{"formula": "BaPdSnSi2", "sg": "I4mm", "case": "on the lattice of BaPdGeSi2", "xc": "WC", "density of states within about 0.2 eV of the Fermi level [states/eV per atom]": 0.324}
{"formula": "SnPdAu2", "sg": "R3m", "xc": "DFT-HSE06", "density of states within about 0.2 eV of the Fermi level [states/eV per atom]": 0.320, "mean Fermi velocity [10⁵ m/s]": 10.01}
{"formula": "NiMoTiHf", "sg": "P4mm", "xc": "DFT (LDA)", "density of states within about 0.2 eV of the Fermi level [states/eV per atom]": 0.884, "mean Fermi velocity [10⁵ m/s]": 3.238}
{"formula": "3R-NbS2", "sg": "R3m", "xc": "vdW-DF3-opt2", "density of states within about 0.2 eV of the Fermi level [states/eV per atom]": 0.936, "mean Fermi velocity [10⁵ m/s]": 2.277}
{"formula": "AuW", "sg": "Cmme", "case": "fixed NbAu cell", "xc": "DFT-PBEsol", "density of states within about 0.2 eV of the Fermi level [states/eV per atom]": 0.680, "mean Fermi velocity [10⁵ m/s]": 5.313}
{"formula": "Cd4SnSe5", "sg": "I4/mmm", "xc": "DFT-r2SCAN", "density of states within about 0.2 eV of the Fermi level [states/eV per atom]": 0.119}
{"formula": "ZnCuPt2", "sg": "Pmmm", "xc": "WC", "density of states within about 0.2 eV of the Fermi level [states/eV per atom]": 0.350, "mean Fermi velocity [10⁵ m/s]": 7.211}
{"formula": "Nb3VC2N2", "sg": "P4/mmm", "xc": "DFT-HSE06", "density of states within about 0.2 eV of the Fermi level [states/eV per atom]": 0.416}